DFT results

1. cubic boron monoarsenide in F-43m, Be-on-B substitution (Be_B), charge state -1: r2SCAN (remark: such values missed their lab check; one k-point can split like atoms by about 0.3 eV) initial-state As 3d binding-energy shift from the perfect crystal (mean over 4 atoms 2.1 Å from the defect's centre) -1.08 eV
2. zinc-blende GaAs in F-43m, Sn on Ga's site next to a vacancy of As, charge 0: r2SCAN (remark: such values missed their lab check; one k-point can split like atoms by about 0.3 eV) initial-state As 3d binding-energy shift from the perfect crystal (mean over 2 atoms 3.3 Å from the defect's centre, the lower in value of 2 sorts there) -0.10 eV, initial-state As 3d binding-energy shift from the perfect crystal (one atom 3.3 Å from the defect's centre, the higher in value of 2 sorts there) -0.04 eV, initial-state As 3d binding-energy shift from the perfect crystal (mean over 2 atoms 3.8 Å from the defect's centre) 0.04 eV, initial-state As 3d binding-energy shift from the perfect crystal (mean over 2 atoms 4.1 Å from the defect's centre, the lower in value of 2 sorts there) -0.09 eV, initial-state As 3d binding-energy shift from the perfect crystal (mean over 2 atoms 4.1 Å from the defect's centre, the higher in value of 2 sorts there) 0.21 eV, initial-state As 3d binding-energy shift from the perfect crystal (one atom 4.8 Å from the defect's centre) 0.22 eV